Computed values

compound  space group  case  theory  remark  principal ¹⁷O hyperfine value (smallest in size) [MHz]  principal ¹⁷O hyperfine value (middle in size) [MHz]  principal ¹⁷O hyperfine value (largest in size) [MHz]  core-polarization part of the isotropic ¹⁷O hyperfine coupling [MHz]
α-Al2O3  R-3c  interstitial H next to interstitial O, charge 0, spin 1/2, about C1 symmetry, nucleus: O with 1 H at 1.00 Å and 2 Al at 1.82 to 1.95 Å, part of the defect, 1.86 Å from the atom with the most spin  HSE06  this charge is never the stable one  -25.5  -25.8  -223  54.8
low quartz (SiO2)  -  substitutional N on the O site complexed with substitutional Mg on the Si site (N_{O}–Mg_{Si}), charge 0, spin 1/2, about C1 symmetry, nucleus: O with 2 Si at 1.60 to 1.62 Å, 2.76 Å from the atom with the most spin  HSE06  -  -6.86  -7.02  -14.0  1.54
monoclinic HfO2  P21/c  substitutional Cu on the Hf site (Cu_{Hf}), charge +1, spin 1, about C1 symmetry, nucleus: O with 3 Hf at 2.07 to 2.17 Å and 1 O at 2.30 Å, 4.97 Å from the atom with the most spin  HSE06  a lower, rearranged state exists; the ground state is unsure  -2.38  -2.82  -60.4  16.3